We ran DFT (r2SCAN) on Rh-doped Σ5 (310)[001] symmetric tilt grain boundary of bcc Mo (substitutional at the most open Mo site, one solute per 0.78 nm²) (remark: this method missed its lab check) and found that its segregation energy from a substitutional site in bulk Mo (negative if bound) is -0.78 eV.